First-principles data

C7H5Cl2FN2O3 (P-1)
functional: r2SCAN+rVV10
closest C–C contact distance: 1.38 Å
minimum C–Cl interatomic distance: 1.72 Å

Sn₄ZnAu₃La₂ (P4̄m2)
functional: r2SCAN meta-GGA
unscreened Drude plasma energy: 3.82 eV
smallest eigenvalue of the unscreened plasma frequency tensor: 1.91 eV
energy of the lowest plasmon mode: 12.28 eV
αs (opaque sample): 41 %
visible light transmittance of a 10 nm film: 19 %
hyperbolic bandwidth: 0.00 eV

SmPtSi (I41md)
functional: r2SCAN meta-GGA
interband imaginary permittivity ε″ at 3 eV: 7.2
interband imaginary permittivity ε″ at 5 eV: 9.5

La5MnOs3O16 (P-1)
functional: r2SCAN+U
average electron effective mass: 2.40 m_0